First-principles data

[r2SCAN] amorphous InGaZnO4, In atom (bonded to 6 O; 3.03 Å from the defect) at interstitial H (charge -1; as a hydroxyl; nearest metals Ga at 2.6 Å, Zn at 2.6 Å, Zn at 2.7 Å, In at 3.0 Å and Ga at 3.2 Å) (remark: such values missed their lab check, which had only other elements; a learned potential made the glass; it may ionize in a larger cell; metals trap two of the electrons, and in HSE06 such forms are almost never as stable as charge +1; includes a lasting rearrangement of the glass; the sign means little, as η is near 1): C_Q(¹¹⁵In) = -182 MHz, electric field gradient asymmetry parameter = 0.96